Calculated properties

compound  system  method  remark  Fermi level, counted upwards from the conduction band minimum, at which the ion takes two electrons and parts into a neutral O vacancy and a distant ion (charge +1) [eV]
Cl on O's site in amorphous In-Zn oxide (In:Zn = 1:2)  at an O site originally bonded to Zn at 2.02 Å, Zn at 2.04 Å, In at 2.09 Å, In at 2.16 Å  r²SCAN  a learned potential made the glass; not checked against measurements; one site in one model  0.59
O-site F dopant in low-density a-InGaZnO4 (5.53 g/cc)  at an O site originally bonded to Ga at 1.81 Å, Ga at 1.90 Å, In at 2.14 Å  r²SCAN  a learned potential made the glass; not checked against measurements; one site in one model  0.54